## hydroxylated monoclinic HfO2(001) surface (7.6 bridging OH/nm²), surface Hf atom (bonded to 6 O, and to Cl of the adsorbate; 1.1 Å below the adsorbate-free surface's top heavy atom) beside the adsorbed product of the step O-H* + O-HfCl3* → (O)2HfCl2* + HCl (earlier: HfCl4 binds at O-H and loses Cl as HCl), areal coverage of 0.95 per square nanometer
r2SCAN ΔSCF on r2SCAN+rVV10 geometries results
remark: its lab check passed, but had no case like this; its calibration, in a metal, may not carry over; the product may have lower forms; less sure for a transition metal in a compound
core-level Hf 4f7/2 binding energy (from the vacuum level of the adsorbate-free surface, calibrated to one measured line): 21.85 eV